With ωB97M-V//ωB97X-D3(BJ), we obtain for dissociative ionization of gas-phase MoHCl₃ by electron impact to give MoHCl₂⁺ + Cl + 2e⁻ (remark: not checked against measurements) a thermochemical threshold energy at 0 K of 12.66 eV.
With ωB97M-V//ωB97X-D3(BJ), we obtain for the gas-phase dissociation InMe2(OtBu) → InMe2 + OtBu (remark: not checked against measurements) a bond dissociation energy at 0 K of 3.48 eV.
With CCSD(T)//PBE0-D3(BJ), we obtain for the gas-phase reaction HfCp2Me2 + NH3 → HfCpMe2(NH2) + CpH (remark: not checked against measurements) a reaction enthalpy at 298 K of 90.8 kJ/mol.
With rev-vdW-DF2 on r2SCAN+rVV10 geometries, we obtain for the reaction Si-OH + H2O → Si-OH + H2O of one molecule with one Si-OH bond in SiO₂ (amorphous, Si:OH = 6:1, model formula Si₃₆O₇₅H₆) (for a representative 1.6 Å bond between the Si under attack (bound to 4 O) and the leaving-group O (bound to 1 H and 1 Si, bond angle 126°)) (remark: not checked against measurements; the glass is a bond-switching model; other bonds change too) an energy of the molecule beside the bond before it reacts (relative to the free gas and the empty glass) of -0.07 eV.
With rev-vdW-DF2, we obtain for the reaction vtms* → Si(CH3)2(CHCH2)* + CH3* on Cu(111) (vtms: vinyltrimethylsilane, SiC5H12) (remark: this method missed its lab check) an activation barrier from the adsorbed reactant of 1.42 eV and an energy of the transition state relative to the gas-phase reactant of 0.82 eV.
With scalar-relativistic Hartree-Fock, we obtain for an isolated pair of neutral Ar and Xe atoms (lowest electronic state found, classical scattering by the repulsive part of the potential, by centre-of-mass energy) (remark: the same calculation in r2SCAN missed its lab check on noble gases' repulsion below 80 eV) a momentum-transfer cross section (at 100 eV) of 5.37 Å², a momentum-transfer cross section (at 300 eV) of 3.04 Å², a momentum-transfer cross section (at 1000 eV) of 1.46 Å² and a momentum-transfer cross section (at 3000 eV) of 0.702 Å².
With PBE0-D3(BJ)/SMD//B3LYP-D4, we obtain for the oxidation of the Si–Si bond in the silicon cluster model Si(SiH₃)₃-SiH₃ by HO₂⁻ in aqueous solution (explicit solvation by 3 extra waters, 1 molar etchant, oxidation in more than one elementary step) (remark: this method missed its lab check; a structure keeps a stray imaginary mode) a Gibbs energy of the reactant complex relative to the separated reactants (25 °C) of 28.4 kJ/mol.
With PBEsol on r2SCAN+rVV10 geometries, we obtain for the perovskite polymorph of SrSnO₃ (coherent (110) layer, biaxial misfit strain u_m = -2%, Pnma phase, pseudo-cubic axes ordered a ≤ b) (remark: not checked against measurements) a mean Born effective charge of Sr along a of 2.54 e, a mean Born effective charge of Sr along b of 2.54 e, a mean Born effective charge of Sr along c of 2.49 e, a mean Born effective charge of Sn along a of 4.28 e, a mean Born effective charge of Sn along b of 4.28 e and a mean Born effective charge of Sn along c of 4.24 e.
Calculations on SiH2Br2 adsorbed on Si-terminated tetragonal MoSi2(112) with rev-vdW-DF2 yield a longest Br-Si bond length within the adsorbate of 2.24 Å and a longest Si-H bond length within the adsorbate of 1.49 Å.
With LC-ωPBE-D3(BJ)/SMD//B3LYP-D4, we obtain for the aqueous cleavage of the Si-N bond of SiF3-N(SiH3)2 (a cluster model of silicon nitride) by H3PO4 with H3O⁺ (3 further explicit waters, etchant at 1 mol/L, its parts already together, associative path) (remark: this method missed its lab check; the change with temperature is unreliable; ωB97M-V's Si-N barriers are far below those from measured etch rates) a log10 of the Eyring rate per bond in s⁻¹ (80 °C, 1 mol/L of preassociated etchant) of 6.6 and a log10 of the Eyring rate per bond in s⁻¹ (160 °C, 1 mol/L of preassociated etchant) of 5.9.
Calculations on the gas-phase dissociation SiPh(OMe) → Si(OMe) + Ph with B2GP-PLYP-D3(BJ)//ωB97X-D3(BJ) (remark: not checked against measurements) yield a bond dissociation energy at 0 K of 3.72 eV.
With LAK on r2SCAN geometries, we obtain for a Zn atom (bonded to 4 O; 3.64 Å from the defect) at an O vacancy holding one H (charge -1; as H on metal; the missing O was bonded to 2 In and 2 Zn; nearest metals In at 1.6 Å, In at 1.9 Å, In at 2.5 Å, Zn at 2.5 Å and Zn at 2.8 Å) in a-In–Ga–Zn–O with cation ratio In:Ga:Zn = 5:1:6 (remark: such values missed their lab check; a learned potential made the glass; it may ionize in a larger cell; metals trap two of the electrons, and in HSE06 such forms are almost never as stable as charge +1; includes a lasting rearrangement of the glass) a quadrupole coupling C_Q of ⁶⁷Zn of 14.4 MHz.
Calculations on Ce-doped tetragonal ZrO₂ (P42/nmc) with 6.25% of the cation sites substituted (coherent with the (111) plane of the polar phase at 0% biaxial strain, in its own most stable orientation, one SQS supercell (Zr₃₀Ce₂O₆₄)) with r2SCAN+rVV10 (remark: this method missed its lab check) yield a mean static permittivity (at fixed strain) of 48.0, a static permittivity normal to the film (at fixed strain, with its fourfold axis at about 55° to the film's normal) of 48.3, a lowest principal static permittivity (at fixed strain) of 19.4, a middle principal static permittivity (at fixed strain) of 60.4 and a highest principal static permittivity (at fixed strain) of 64.1.
With r2SCAN+rVV10, we obtain for the etch step (*O)(*Si)(*SiCl)SiCl + Cl2(g) → (*O)(*Si)SiCl2 + *SiCl2 (Cl2 breaking the Si-Si dimer bond; O inserted in one of its back bonds) on (2×1) Si(100) with one chlorine atom chemisorbed on each atom of the surface dimers (periodic slab with a lateral area of 1.18 nm²) (remark: the molecule's second half may instead land elsewhere or escape) a zero-point correction to the reaction energy (from the separated reactants to the product) of 0.05 eV.
Calculations on the gas-phase dissociation RuCp(dmpd) → Ru(dmpd) + Cp (dmpd: 2,4-dimethylpentadienyl) with B2GP-PLYP-D3(BJ)//ωB97X-D3(BJ) (remark: not checked against measurements) yield a bond dissociation energy at 0 K of 5.74 eV.
With r2SCAN+rVV10 on r2SCAN geometries, we obtain for an extra In atom in amorphous SiO2 of ordinary density, built by bond switching (charge 0, mean over cells' lowest sites) (remark: not checked against measurements; the glass is a bond-switching model) a solution energy (against bulk In) of 2.00 eV and a solution energy (against a free In atom) of -0.64 eV.
Calculations on Ga₃LaPd₂ (P6/mmm) (r²SCAN geometry) with HSE06 + Boltzmann transport with a constant mean free path (remark: the same calculation in r2SCAN missed its lab check) yield an ordinary weak-field Hall coefficient at 295 K (negative if electron-like) (field along a) of 1.53 ×10⁻¹⁰ m³/C, an ordinary weak-field Hall coefficient at 295 K (negative if electron-like) (field along c) of 1.10 ×10⁻¹⁰ m³/C and an ordinary weak-field Hall coefficient at 295 K (negative if electron-like) (averaged over directions) of 1.39 ×10⁻¹⁰ m³/C.
Calculations on Cl on P's site in zinc-blende BP (F-43m) (with the pure elements as reservoirs) with HSE06 hybrid DFT (remark: not checked against measurements) yield a formation energy with Fermi level in mid gap of 4.92 eV, a most stable charge with Fermi level in mid gap of 1 e, a formation energy with Fermi level at valence band top (charge +2) of 3.19 eV, a formation energy with Fermi level at valence band top (charge +1) of 3.94 eV and a formation energy with Fermi level at valence band top (charge 0) of 5.32 eV.
Calculations on the surface step [AlH(acac)]_ads → [AlH]_ads + [acac]_ads on the Al/Ir-terminated (110) facet of IrAl (acac: acetylacetonate) with optB88-vdW//rev-vdW-DF2 (remark: the same calculation in rev-vdW-DF2 missed its lab check; a bond is so stretched that an adsorbate may be little more than its pieces; the saddle has no imaginary mode on a rigid slab; the surface itself rearranges; the barrier may be far too high, as the path may not begin at the reactant's lowest pose) yield an activation barrier from the adsorbed reactant of 1.84 eV.
With ωB97X-D3(BJ), we obtain for the reactant complex of the gas-phase reaction MoO2Br2 + SiH3NHSiH3 → MoO2(N(SiH3)2)Br + HBr (singlet; second reactant: a molecular model of an imide bridge; surface modeled: silicon nitride) a Mo-Br distance (bond that the reaction breaks) of 2.50 Å, a Mo-Br Mayer bond order (bond that the reaction breaks) of 0.91, a H-N distance (bond that the reaction breaks) of 1.02 Å, a H-N Mayer bond order (bond that the reaction breaks) of 0.89, a Mo-N distance (bond that the reaction forms) of 2.28 Å and a Mo-N Mayer bond order (bond that the reaction forms) of 0.44.
With rev-vdW-DF2//r2SCAN+rVV10, we obtain for the reaction Al(CH3CN)* + 3 F* → Al vacancy + AlF3(CH3CN)(g) at a top Al atom (originally bonded to 3 O and 3 F) on fluorinated α-Al2O3(0001), with 15.3 F per nm² (1.37 nm² cell) (remark: not checked against measurements; a state may be metastable) a desorption energy of the etch product of 1.79 eV.
Calculations on a freestanding (110) thin film (t = 0.42 nm) of AlRh (Pm3̄m) (thickness of 2 atomic planes) with PBEsol on rescaled r2SCAN geometries (remark: not checked against measurements) yield an excess energy over the bulk crystal (0 K) of 0.874 eV/atom and an excess energy per nominal surface area (0 K) of 2.24 J/m².
Calculations on the reaction ScCp2Cl* + AlH(CH3)2* → ScCp2* + AlH(CH3)2Cl* on Al/Sc-terminated Al3Sc(111) with RPBE//rev-vdW-DF2 (remark: this method puts whole depositions too far uphill) yield a reaction energy (each species adsorbed separately) of 0.45 eV.
Calculations on the reaction F* + H* → HF(g) (recombinative desorption) at two bonded surface atoms (Si-F and Ge-H) on otherwise H-passivated Si(110) surface (periodic cell with a 1.25 nm² cross section) with r2SCAN+rVV10 (remark: not checked against measurements) yield a reaction energy (to the separated products) of 2.89 eV, a reaction energy (to the adsorbed products, before desorption) of 2.63 eV and a desorption energy of the gaseous product of 0.26 eV.
With r2SCAN+rVV10, we obtain for the reaction N-H* + HfCl4 → N-HfCl3* + HCl on β-Si₃N₄(0001) surface with OH and NH densities of 6.0 and 6.0 nm⁻², respectively (lateral cell area: 1.50 nm²) (remark: not checked against measurements; other bonds change too; the slab has a lower form) a reaction energy (from the separated reactants to the adsorbed products) of 0.14 eV, a reaction energy (from the separated reactants to the separated products) of 0.58 eV and a desorption energy of the gaseous product of 0.44 eV.
With transition-state theory on r2SCAN+rVV10, we obtain for butanethiol adsorbed on Co(0001) slab carrying a complete H adlayer in the fcc hollows (0.84 nm² supercell, gas pressure 10 Pa) (remark: not checked against measurements) a log10 of the equilibrium fractional coverage by the intact molecule, ignoring reactions (250 °C) of -7.6.
Calculations on an isolated pair of neutral Zr and Mo atoms (lowest electronic state found, positive if the Mo end is positive) with scalar-relativistic r2SCAN yield a dipole moment (0.7 Å apart) of 0.27 D, a dipole moment (0.8 Å apart) of -0.10 D, a dipole moment (0.9 Å apart) of -0.16 D, a dipole moment (1 Å apart) of 0.15 D, a dipole moment (1.1 Å apart) of 0.22 D and a dipole moment (1.2 Å apart) of 0.07 D.
Calculations on an excess hydrogen atom in a-Ni₅₀Zr₅₀ (not ZPE-corrected, lowest-energy site of one cell, surrounding Zr atoms at 2.03, 2.05, 2.11 and 2.12 Å) with RPBE on rescaled r2SCAN geometries (remark: the same calculation in r2SCAN missed its lab check on diffusion barriers; the glass itself settled at a site, which makes this unsure; a learned potential made the glass) yield a solution energy at the most stable site (per atom, from H2 gas) of -0.68 eV.
Calculations on rutile-structured TiO₂ with 2 lead substituted for titanium and 2 missing oxygen atoms per 8 formula units (most stable configuration found, cell and ions fully relaxed, Cm symmetry, ideal rutile axes (a ≤ b)) with r2SCAN+rVV10 (remark: not checked against measurements; the rutile cell is probably only metastable; the rutile cell is partly reconstructed; the cell is polar, so this may be a frozen ferroelectric's response; undoped rutile TiO2 comes out much too soft; includes local shifts around the defects) yield an ionic polarization from formal charges of 39.8 μC/cm².
With LAK with a full core hole on r2SCAN geometries, we obtain for an O atom (neighbours Ga at 1.96 Å (which has 4 O), Ga at 2.00 Å (4 O), Ga at 2.02 Å (5 O), In at 2.17 Å (5 O); 2.41 Å from the defect) at an O vacancy (charge +2; the missing O was bonded to 1 In, 2 Ga and 1 Zn; nearest metals In at 2.3 Å, Zn at 2.3 Å, Ga at 2.4 Å, Ga at 2.7 Å and Ga at 2.9 Å) in amorphous InGaZnO4 (remark: such values missed their lab check; a learned potential made the glass; includes a lasting rearrangement of the glass) a shift of the onset of the O K-edge absorption (relative to the same atom without the defect) of -0.18 eV and a shift of the centroid of the O K-edge absorption (relative to the same atom without the defect) of -0.38 eV.
Calculations on O3 adsorbed on amorphous HfO2 with 6.7 OH per nm² (coverage 0.84 per nm², intact) with rev-vdW-DF2//r2SCAN+rVV10 (remark: not checked against measurements; the gap nearly closes, so it's sensitive to the cell and method; one small patch, and a learned potential made the glass) yield an adsorption energy (negative if bound) of -0.73 eV.
With DFT (PBEsol), we obtain for fcc Ir asymmetric Σ75 grain boundary (3 4̄ 0)/(2 1̄1 10) (52.2°) with interstitial C (site at rank 3 of 160 in descending stability according to a machine-learned interatomic potential, solute atoms per area 0.9 nm⁻²) (remark: not checked against measurements) a segregation energy from its most stable site in bulk Ir (negative if bound) of -1.66 eV.